DFT results

## NaInSnF<sub>6</sub> in #149
HSE06 results
conduction-band effective mass: 0.62 m_e

## Cs<sub>2</sub>HgGeSe<sub>4</sub> in #82
PBEsol results
frequency of the lowest Γ-point optical mode (negative values denote imaginary frequencies): 20.57 cm⁻¹

## AgAl4 in R-3m, -1% uniaxial strain along [11-20]
PET-OMAD-S (machine-learned potential) results
volume: 16.1 Å3/atom

## NaSnGaF<sub>6</sub> in #143
rVV10 results
G<sub>VRH</sub>: 17.33 GPa
E<sub>VRH</sub>: 43.10 GPa
second-order elastic constant C<sub>11</sub>: 71.53 GPa
second-order elastic constant C<sub>12</sub>: 29.33 GPa
second-order elastic constant C<sub>13</sub>: 9.44 GPa

## MgScNO in P4/mmm, +1.2% uniaxial strain along [001]
WC results
volume: 10.7 Å3/atom

## Ca2ScTaO6 in P4/mmm
HSE06 results
theoretical density: 5.199 g/cc
⟨d<sub>NN</sub>⟩: 2.135 Å
length of lattice vector a: 5.666 Å
lattice parameter c: 4.000 Å
mean Ca-site bond distance (CN = 12): 2.832 Å

## BaCaZnBi<sub>2</sub> in #36, +0.5% biaxial strain in the (001) plane
r²SCAN results
frequency of the lowest Γ-point optical mode (negative values denote imaginary frequencies): 42.40 cm⁻¹

## Pd<sub>4</sub>S in #114, +3.6% uniaxial strain along [100]
HSE03 results
remark: without LO-TO splitting
top zone-centre optical mode: 363 cm⁻¹

## YIn<sub>2</sub>Cu<sub>3</sub>O<sub>6</sub> in #12
PBEsol results
conduction-band effective mass: 0.62 m_e

## Ca<sub>2</sub>SeH<sub>2</sub> in #164
r2SCAN+D4 results
conduction-band effective mass: 0.58 m_e

## Na<sub>3</sub>AsS<sub>4</sub> in #31
r²SCAN results
length of lattice vector a: 8.601 Å
unit-cell parameter b: 7.405 Å
lattice parameter c: 6.792 Å
theoretical density: 2.089 g/cc
⟨d<sub>NN</sub>⟩: 2.372 Å
average bond length from As to its 4 closest atoms: 2.171 Å

## BeZn<sub>4</sub>Se<sub>4</sub>Te in #8
r²SCAN results
total (electronic + ionic) dielectric constant: 9.6